Computed values

[r2SCAN+rVV10//rev-vdW-DF2] dissociation of adsorbed COOH into adsorbed CO2 and H on Ru(10-11) (remark: not checked against measurements): reaction energy (each species adsorbed separately) = -0.46 eV